First-principles data

Hf5Ni3 in P4/mmm, #123 by WC -> density of states within about 0.2 eV of the Fermi energy 0.899 states/eV per atom
Al2CuMo5 in P-4m2, #115 by LDA -> density of states within about 0.2 eV of the Fermi energy 0.649 states/eV per atom